Simulation summary

GGA-PBE predicts that Al-site Hg (HgAl) in In2GaAlO6 (#146) (on 1 of 4 sublattice sites) has an a-axis lattice constant of 5.302 Å, a c-axis length of 14.32 Å, a ⟨d_NN⟩ (dopant site, 6-fold coordination) of 2.263 Å and a relative change in volume per atom of 3.571 %.
GGA-PBE predicts that Si-site As (AsSi) in ScZnSi (#187) (on 1 of 12 sublattice sites) has an electronic density of states near the Fermi level (within about 0.4 eV) of 0.483 states/eV per atom.
PBE0@PBE predicts that a (11-20) film of LaLuO3 (about 8 Å thick (on the ordered crystal's own axes), with Y for the outermost La) has an electron affinity of 1.20 eV.
HSE predicts that S-site P (PS) in ZnCo2S4 (#141) (on 1 of 16 sublattice sites) (remark: doubtful) has a total magnetization of the cell of 0.000 Bohr magnetons and a largest atomic spin magnetic moment of 0.001 Bohr magnetons.
r²SCAN predicts that the (10-10) face of beta-tin nitride (#176) (film thickness 7.6 Å) has an electron affinity of 6.03 eV.
r²SCAN predicts that a neutral O vacancy (VO) in NaGaO2 (sodium gallate) (#166) (28 atoms per supercell) has a calculated widest band gap in the vicinity of the Fermi level of 2.504 eV and a calculated highest occupied to lowest unoccupied eigenvalue gap of 2.504 eV.
HSE03 gives a neutral Al interstitial in zinc-blende AlP (F-43m) (32-atom cell) a calculated widest band gap in the vicinity of the Fermi level of 1.859 eV and a calculated highest occupied to lowest unoccupied eigenvalue gap of 0.000 eV. Measurements on undoped AlP (F-43m) find a band gap of 2.45 eV (300 K).
SevenNet-0 (machine-learned potential) gives Mn3TiNb2P6 (P-31m) a highest Gamma-point phonon wavenumber of the calculated cell of 303.3 1/cm and an enthalpy of mixing ΔH_mix from the P-3m1 end members MnTiP2 and MnNbP2 of 2.142 meV per atom.